First-principles data

| Formula | Space group | Case | Functional | Remark | Result |
|---|---|---|---|---|---|
| Σ3 (111)[1$\bar{1}$0] symmetric tilt grain boundary of CsCl-structured NiAl with substitutional W on Ni sites | - | 3.52 solute atoms per nm² | r²SCAN + Landauer transport | this method missed its lab check on pure metals' clean boundaries; may not be converged | specific resistance added to the clean boundary's 0.541 fΩ m²; specific resistance 1.24 fΩ m²; mean electron reflection probability 57.3 %; Landauer conductance per area 0.4619 ×10¹⁵ S/m² |
| first transition state in the aqueous oxidation of the Ge-H bond of Ge(SiH3)(OH)2-H (a cluster model of SiGe) by H2O2 | - | 3 further explicit waters, etchant at 1 mol/L, multistep oxidation; at this point: Ge-O forms and 2 H transfers | ωB97M-V/SMD//B3LYP-D4 | - | Ge-H Wiberg bond order (bond to the leaving group) 0.90; intrinsic atomic orbital charge on the central Ge 0.97 e; intrinsic atomic orbital charge on the leaving H -0.12 e; Ge-O Wiberg bond order (forming bond) 0.36 |
| a-SiO$_{2}$ functionalized with OH at 4.1 groups/nm² | - | N atom (in a molecule with no bond to the surface; bonded to 2 H and C; accepting an H bond from O, donating an H bond to O) of intact adsorbed MeNH2, coverage 0.69 per nm² | r²SCAN+rVV10 | one small patch, and a learned potential made the glass; the surface is metastable, as it has a lower form | bond length N-H 1.02 Å; bond length N-C 1.47 Å; hydrogen-bond length from H to its acceptor (accepted from O) 1.47 Å; hydrogen-bond length from H to its acceptor (donated to O) 2.08 Å; height above the adsorbate-free surface's top heavy atom -0.5 Å |
| Sn–O bond cleavage in Sn(OH)$_{3}$-OSn(OH)$_{3}$ (a cluster model of SnO$_{2}$) by H$_{3}$PO$_{4}$ in aqueous solution | - | 4 further explicit waters, etchant at 1 mol/L, a path on which the metal first binds the new group | r²SCAN-D4/SMD//B3LYP-D4 | this method missed its lab check; no saddle was found, so a constrained structure stands in for it; includes the metal's uptake of water; the metal may hold too few waters; forms with a further bridge, which can be much lower, were left out | Gibbs energy of the second transition state relative to the separated reactants (Sn-O breaks, 25 °C) -93.3 kJ/mol |
| SiH$_{2}$CH$_{3}$ adsorbed on Co/Si-terminated CoSi(100) precovered with 0.6 iPr-dad per nm² | - | 1.56 nm² cell, iPr-dad: 1,4-diisopropyl-1,4-diazabutadiene | r²SCAN+rVV10//rev-vdW-DF2 | the same calculation in rev-vdW-DF2 missed its lab check on clean surfaces; the energy of spin polarization is rev-vdW-DF2's; the slab's lower magnetic state isn't used; the clean surface's cell may differ in width | change in adsorption energy from the clean surface (positive if weaker) -0.16 eV |
| amorphous In-Ga-Zn oxide (In:Ga:Zn = 3:1:1) | - | O atom (bonded to 2 In and 1 Ga at 1.83 to 2.20 Å), defect-free, quenched sample 7 | HSE06 on r²SCAN geometries | such values missed their lab check; a learned potential made the glass | quadrupole coupling C_Q of ¹⁷O 5.62 MHz |
| hydroxylated β-Ga$_{2}$O$_{3}$(010) (5.8 terminal OH/nm², 5.8 bridging OH/nm²) | - | surface Ga atom (bonded to 4 O, and to S of the adsorbate; 1.9 Å below the adsorbate-free surface's top heavy atom) beside the adsorbed product of the step OH* + H2S → SH* + H2O, coverage 0.73 per nm² | PBEsol ΔSCF on r²SCAN+rVV10 geometries | its lab check passed, but had no case like this; its calibration, in a metal, may not carry over; the product may have lower forms | core-level Ga 2p3/2 binding energy (from the vacuum level of the adsorbate-free surface, calibrated to one measured line) 1122.33 eV |
| CdF2(111) | - | reaction Cd* + 2 F* + TMEDA(g) → Cd vacancy + CdF2(TMEDA)(g) (TMEDA = tetramethylethylenediamine) at a top Cd atom (originally bonded to 7 F), 1.50 nm² cell | HSE06-D3(BJ)//r²SCAN+rVV10 | not checked against measurements | overall reaction energy per atom removed 2.70 eV |
| zinc-blende gallium arsenide | F$\bar{4}$3m | B replacing Ga complexed with a Ga-on-As antisite, charge +1, spin 1/2, about Cs symmetry, nucleus: As with 1 B at 2.14 Å and 3 Ga at 2.47 to 2.49 Å, 3.47 Å from the atom with the most spin, mean of 2 alike | HSE06 | probably depends on the cell's size; the isotropic part lacks core polarization; in a test radical the isotropic part was over 25% off the all-electron value | principal ⁷⁵As hyperfine value (smallest in size) 13.7 MHz; principal ⁷⁵As hyperfine value (middle in size) 14.0 MHz; principal ⁷⁵As hyperfine value (largest in size) 26.2 MHz |
| the gas-phase dissociative ionization e⁻ + NbCl5(PH3) → NbCl4(PH3)⁺ + Cl + 2 e⁻ | - | - | CCSD(T)//ωB97X-D3(BJ) | not checked against measurements | thermochemical threshold energy at 0 K 10.33 eV |
| Cl transfer from adsorbed CpZrCl3 to adsorbed Al(CH$_{3}$)$_{2}$, giving CpZrCl2* + Al(CH$_{3}$)$_{2}$Cl*, on Al-terminated D0₂₃ ZrAl$_{3}$(110) | - | - | rev-vdW-DF2 | this method puts whole depositions too far uphill | reaction energy (each species adsorbed separately) -0.53 eV |
| amorphous indium gallium zinc oxide with an atomic ratio of In:Ga:Zn = 2:3:1 | - | O atom (bonded to 1 In and 2 Ga; 3.29 Å from the defect) at an O vacancy holding one H (charge +1; as H on metal; the missing O was bonded to 2 In and 2 Ga; nearest metals In at 2.1 Å, Ga at 2.2 Å, Ga at 2.4 Å, In at 2.5 Å and Zn at 2.9 Å) | r2SCAN | not checked against measurements; a learned potential made the glass; without the cell's charged background, about 0.2 eV higher per unit of positive charge; with the core hole its sign may differ | initial-state O 1s binding-energy shift (relative to its element's mean in the defect-free film) 0.15 eV; initial-state O 1s binding-energy shift (relative to the same atom without the defect) 0.13 eV |
| zinc sulfide (ZnS) | F$\bar{4}$3m | P_S at the ISF on the (111) plane, charge -1 | r2SCAN | not checked against measurements | segregation energy (on the site nearest the fault plane, negative if bound, from the side of the polar fault on which the guest's energy is lower) 0.028 eV; segregation energy (on the lowest site near the fault, negative if bound, from the side of the polar fault on which the guest's energy is lower) 0.004 eV |
| XeF$_{2}$ on θ-TaN(0001) with a full NH layer in place of the next N layer | - | coverage 1.12 per nm², reacted: split into Xe (unbound) and 2 × HF (with H from the surface, unbound), 2 Xe-F bonds opened | r²SCAN+rVV10 | an idealized termination | shortest bond from adsorbate F to surface H 0.97 Å; shortest hydrogen bond (F-H···N, from the adsorbate's H to the acceptor) 1.59 Å |
| O out-diffusion at Si-terminated ZrSi$_{2}$(021) | - | axes c < a < b, the most weakly bound atom of an adsorbed layer of 9.8 O atoms/nm² (6 per cell), with the others left on the surface, from its most stable site 2.58 to 5.16 Å deep to that up to 2.58 Å deep | RPBE + harmonic transition-state theory on rescaled rev-vdW-DF2 geometries and vibrations | not checked against measurements | log10 of the rate constant in s⁻¹ (200 °C) 2.2; log10 of the rate constant in s⁻¹ (300 °C) 4.1; log10 of the rate constant in s⁻¹ (400 °C) 5.4 |
| amorphous indium gallium zinc oxide with an atomic ratio of In:Ga:Zn = 2:1:2 | - | Ga atom (bonded to 4 O; 3.41 Å from the defect) at interstitial H (charge -1; as H on metal; nearest metals Zn at 1.6 Å, In at 1.9 Å, Ga at 3.4 Å, Zn at 3.5 Å and Zn at 3.5 Å) | r2SCAN | such values missed their lab check; a learned potential made the glass; usually not the lowest form at this charge; the sign means little, as η is near 1 | quadrupole coupling C_Q of ⁷¹Ga 7.0 MHz; field-gradient asymmetry η 0.97 |
| c-silicon | - | Pt substitutional complexed with interstitial F, net spin 0 μB at charge +1 and 1 μB at charge 0, in a metastable form at charge 0 | DD-r²SCAN | it has rearranged away from the named sites; such values missed their lab check | vertical emission energy if radiative (electron capture at charge +1) 0.26 eV; vertical photoionization energy (electron release from charge 0) 0.41 eV; vertical emission energy if radiative (hole capture at charge 0) 0.74 eV; vertical photoionization energy (hole release from charge +1) 0.89 eV |
| baddeleyite (zirconia) | - | Al replacing Zr complexed with La replacing Zr, charge -1, spin 1/2, about C1 symmetry, nucleus: O with 3 Zr at 2.05 to 2.14 Å, 4.8 Å from the atom with the most spin | HSE06 | this charge is never the stable one | principal ¹⁷O hyperfine value (smallest in size) -1.26 MHz; principal ¹⁷O hyperfine value (middle in size) -1.38 MHz; principal ¹⁷O hyperfine value (largest in size) -10.2 MHz; core-polarization part of the isotropic ¹⁷O hyperfine coupling 2.29 MHz |
| SiH$_{3}$N(CH$_{3}$)$_{2}$(ads) → SiH$_{2}$N(CH$_{3}$)$_{2}$(ads) + H(ads) on TiSi$_{2}$(111) (C54 phase, Si termination, F precoverage 13.2 nm⁻²) | - | 1.36 nm² cell | harmonic transition-state theory on optB88-vdW//rev-vdW-DF2 | the same calculation in rev-vdW-DF2 missed its lab check on clean surfaces' barriers; the layer has a lower arrangement that the search missed; the barrier may be too high, as the path starts above the reactants' lowest state; the surface itself rearranges; counts from the reactant's rearranged layer; the top may be too high, as its layer is in a higher form than the reactant's; the search may have missed a lower arrangement of the layer; may include a further rebuilding of the surface; the layer is metastable; any barrier to entering the layer is left out; may be too fast, as any rise to the separated fragments isn't counted | log10 of the reaction probability per collision from the gas (300 °C, if the layer doesn't block it) -1.0 |
| inward migration of atomic silicon at the (110) surface of niobium | - | 1.6 Si atoms/nm², from its most stable site on the surface to that 2.15 to 4.3 Å deep | r²SCAN+rVV10 + harmonic transition-state theory on rescaled rev-vdW-DF2 geometries and vibrations | not checked against measurements; a lower route may have been missed; the saddle leads to a state with a displaced host atom | log10 of the rate constant in s⁻¹ (200 °C) -23.8; log10 of the rate constant in s⁻¹ (300 °C) -17.5; log10 of the rate constant in s⁻¹ (400 °C) -13.0 |
| rutile germanium dioxide | P4$_{2}$/mnm | N replacing O complexed with interstitial H, charge 0, Cs symmetry, local vibrational mode: the 2nd highest of 3, a bend or wag of H across its bond to N | PBEsol at r²SCAN's lattice | - | harmonic wavenumber 1307 cm-1 |
| the aqueous half-reaction [NiCl4(H2O)2]⁻ + e⁻ ⇌ [NiCl4(H2O)2]²⁻ | - | - | ωB97M-V/SMD//B3LYP-D4 with no outer waters and a literature proton hydration energy | this method missed its lab check; the method's mean absolute error on like measurements is 0.49 V; a species may have a lower form | standard reduction potential vs SHE 1.97 V |
| amorphous Ga-Zn oxide (Ga:Zn = 2:1) | - | Ga atom (bonded to 4 O at 1.78 to 1.88 Å), defect-free, quenched sample 4 | r2SCAN | such values missed their lab check; a learned potential made the glass | quadrupole coupling C_Q of ⁷¹Ga 29.0 MHz; field-gradient asymmetry η 0.79 |
| ZB indium phosphide | - | interstitial H complexed with interstitial H, charge 0, D2d symmetry, local vibrational mode: the highest of 3, mainly a stretch of H-H | r2SCAN | - | isotope shift of the harmonic wavenumber (D in place of H at both of the defect's H) -1218.4 cm-1; harmonic H/D wavenumber ratio (D in place of H at both of the defect's H) 1.414 |